First-principles data

According to scalar-relativistic LDA, an isolated pair of neutral H and Zr atoms (lowest electronic state found, relative to the separate atoms) (remark: not checked against measurements) has a pair interaction energy at an interatomic distance of 0.25 Å of 528.7 eV, a pair interaction energy at an interatomic distance of 0.3 Å of 365.1 eV, a pair interaction energy at an interatomic distance of 0.35 Å of 264.2 eV, a pair interaction energy at an interatomic distance of 0.4 Å of 195.5 eV, a pair interaction energy at an interatomic distance of 0.45 Å of 146.4 eV and a pair interaction energy at an interatomic distance of 0.5 Å of 110.3 eV.
According to scalar-relativistic MP2, a single gas-phase pair of neutral S and Bi atoms (lowest electronic state found, relative to the separate atoms) (remark: not checked against measurements; lacks spin-orbit coupling, which matters here) has a pair interaction energy at an interatomic distance of 1 Å of 165.0 eV, a pair interaction energy at an interatomic distance of 1.1 Å of 109.5 eV, a pair interaction energy at an interatomic distance of 1.2 Å of 73.28 eV, a pair interaction energy at an interatomic distance of 1.3 Å of 48.70 eV, a pair interaction energy at an interatomic distance of 1.4 Å of 31.65 eV and a pair interaction energy at an interatomic distance of 1.5 Å of 19.76 eV.
At the scalar-relativistic r2SCAN level, a single gas-phase pair of neutral Rb and Pd atoms (lowest electronic state found, relative to the separate atoms) (remark: not checked against measurements) shows a pair interaction energy at an interatomic distance of 1.3 Å of 47.08 eV, a pair interaction energy at an interatomic distance of 1.4 Å of 29.57 eV, a pair interaction energy at an interatomic distance of 1.5 Å of 18.24 eV, a pair interaction energy at an interatomic distance of 1.6 Å of 10.90 eV, a pair interaction energy at an interatomic distance of 1.8 Å of 3.185 eV and a pair interaction energy at an interatomic distance of 2 Å of 0.150 eV.
At the scalar-relativistic ωB97M-V level, a single gas-phase pair of neutral Se and Xe atoms (lowest electronic state found, relative to the separate atoms) (remark: not checked against measurements) shows a pair interaction energy at an interatomic distance of 0.7 Å of 910.9 eV, a pair interaction energy at an interatomic distance of 0.8 Å of 555.4 eV, a pair interaction energy at an interatomic distance of 0.9 Å of 347.7 eV, a pair interaction energy at an interatomic distance of 1 Å of 226.6 eV, a pair interaction energy at an interatomic distance of 1.1 Å of 152.5 eV and a pair interaction energy at an interatomic distance of 1.2 Å of 104.4 eV.
At the scalar-relativistic ωB97M-V level, a single gas-phase pair of neutral Mg and Ca atoms (lowest electronic state found, relative to the separate atoms) (remark: not checked against measurements) shows a pair interaction energy at an interatomic distance of 2.6 Å of 1.389 eV, a pair interaction energy at an interatomic distance of 2.8 Å of 0.813 eV, a pair interaction energy at an interatomic distance of 3 Å of 0.450 eV, a pair interaction energy at an interatomic distance of 3.25 Å of 0.185 eV and a pair interaction energy at an interatomic distance of 3.5 Å of 0.045 eV.
At the scalar-relativistic MP2 level, a single gas-phase pair of neutral Na and K atoms (lowest electronic state found, relative to the separate atoms) (remark: not checked against measurements) shows a pair interaction energy at an interatomic distance of 0.125 Å of 10550.5 eV, a pair interaction energy at an interatomic distance of 0.15 Å of 7732.2 eV, a pair interaction energy at an interatomic distance of 0.2 Å of 4491.3 eV, a pair interaction energy at an interatomic distance of 0.25 Å of 2819.2 eV, a pair interaction energy at an interatomic distance of 0.3 Å of 1894.5 eV and a pair interaction energy at an interatomic distance of 0.35 Å of 1351.1 eV.
At the scalar-relativistic Hartree-Fock level, a single gas-phase pair of neutral I and Cs atoms (lowest electronic state found, relative to the separate atoms) (remark: not checked against measurements) shows a pair interaction energy at an interatomic distance of 1.4 Å of 90.24 eV, a pair interaction energy at an interatomic distance of 1.5 Å of 65.85 eV, a pair interaction energy at an interatomic distance of 1.6 Å of 48.49 eV, a pair interaction energy at an interatomic distance of 1.8 Å of 26.50 eV, a pair interaction energy at an interatomic distance of 2 Å of 14.31 eV and a pair interaction energy at an interatomic distance of 2.2 Å of 6.734 eV.
At the scalar-relativistic CCSD(T) level, a single gas-phase pair of neutral Ni and Te atoms (lowest electronic state found, relative to the separate atoms) (remark: not checked against measurements; less sure, as one determinant describes the pair poorly) shows a pair interaction energy at an interatomic distance of 1.8 Å of 0.787 eV, a pair interaction energy at an interatomic distance of 2 Å of -1.844 eV and a pair interaction energy at an interatomic distance of 2.2 Å of -2.691 eV.
According to scalar-relativistic LDA, an isolated pair of neutral Cr and Rb atoms (lowest electronic state found, relative to the separate atoms) (remark: not checked against measurements) has a pair interaction energy at an interatomic distance of 2 Å of 1.655 eV, a pair interaction energy at an interatomic distance of 2.2 Å of 0.469 eV, a pair interaction energy at an interatomic distance of 2.4 Å of -0.197 eV, a pair interaction energy at an interatomic distance of 2.6 Å of -0.597 eV and a pair interaction energy at an interatomic distance of 2.8 Å of -0.826 eV.
At the scalar-relativistic MP2 level, a single gas-phase pair of neutral K and V atoms (lowest electronic state found, relative to the separate atoms) (remark: not checked against measurements; less sure, as one determinant describes the pair poorly) shows a pair interaction energy at an interatomic distance of 2 Å of 2.026 eV, a pair interaction energy at an interatomic distance of 2.2 Å of 1.001 eV, a pair interaction energy at an interatomic distance of 2.4 Å of 0.351 eV and a pair interaction energy at an interatomic distance of 2.6 Å of -0.053 eV.
At the scalar-relativistic r2SCAN level, a single gas-phase pair of neutral Cl and Zr atoms (lowest electronic state found, relative to the separate atoms) (remark: not checked against measurements; r2SCAN's free Zr atom has a configuration that isn't the lowest in CCSD(T)) shows a pair interaction energy at an interatomic distance of 1.5 Å of 12.21 eV, a pair interaction energy at an interatomic distance of 1.6 Å of 6.219 eV, a pair interaction energy at an interatomic distance of 1.8 Å of -0.606 eV and a pair interaction energy at an interatomic distance of 2 Å of -3.599 eV.
At the scalar-relativistic PBE0 level, a single gas-phase pair of neutral Kr and Ag atoms (lowest electronic state found, relative to the separate atoms) (remark: not checked against measurements) shows a pair interaction energy at an interatomic distance of 0.3 Å of 10181.4 eV, a pair interaction energy at an interatomic distance of 0.35 Å of 6890.5 eV, a pair interaction energy at an interatomic distance of 0.4 Å of 4894.6 eV, a pair interaction energy at an interatomic distance of 0.45 Å of 3449.2 eV, a pair interaction energy at an interatomic distance of 0.5 Å of 2477.1 eV and a pair interaction energy at an interatomic distance of 0.6 Å of 1388.9 eV.
At the scalar-relativistic CCSD(T) level, a single gas-phase pair of neutral Be and Xe atoms (lowest electronic state found, relative to the separate atoms) (remark: not checked against measurements) shows a pair interaction energy at an interatomic distance of 1.6 Å of 7.881 eV, a pair interaction energy at an interatomic distance of 1.8 Å of 4.329 eV, a pair interaction energy at an interatomic distance of 2 Å of 2.565 eV, a pair interaction energy at an interatomic distance of 2.2 Å of 1.618 eV, a pair interaction energy at an interatomic distance of 2.4 Å of 1.051 eV and a pair interaction energy at an interatomic distance of 2.6 Å of 0.680 eV.
At the scalar-relativistic LDA level, a single gas-phase pair of neutral Si and S atoms (lowest electronic state found, relative to the separate atoms) (remark: not checked against measurements) shows a pair interaction energy at an interatomic distance of 0.125 Å of 11267.7 eV, a pair interaction energy at an interatomic distance of 0.15 Å of 8248.4 eV, a pair interaction energy at an interatomic distance of 0.2 Å of 4784.4 eV, a pair interaction energy at an interatomic distance of 0.25 Å of 3003.9 eV, a pair interaction energy at an interatomic distance of 0.3 Å of 2021.9 eV and a pair interaction energy at an interatomic distance of 0.35 Å of 1448.0 eV.
According to scalar-relativistic CCSD(T), a single gas-phase pair of neutral H and Cu atoms (lowest electronic state found, relative to the separate atoms) (remark: not checked against measurements) has a pair interaction energy at an interatomic distance of 0.6 Å of 29.92 eV, a pair interaction energy at an interatomic distance of 0.7 Å of 16.01 eV, a pair interaction energy at an interatomic distance of 0.8 Å of 8.111 eV, a pair interaction energy at an interatomic distance of 0.9 Å of 3.405 eV, a pair interaction energy at an interatomic distance of 1 Å of 0.566 eV and a pair interaction energy at an interatomic distance of 1.1 Å of -1.124 eV.
At the scalar-relativistic LDA level, a single gas-phase pair of neutral Na and Pt atoms (lowest electronic state found, relative to the separate atoms) (remark: not checked against measurements; lacks spin-orbit coupling, which matters here) shows a pair interaction energy at an interatomic distance of 1.5 Å of 8.076 eV, a pair interaction energy at an interatomic distance of 1.6 Å of 4.427 eV, a pair interaction energy at an interatomic distance of 1.8 Å of 0.564 eV, a pair interaction energy at an interatomic distance of 2 Å of -1.366 eV and a pair interaction energy at an interatomic distance of 2.2 Å of -2.441 eV.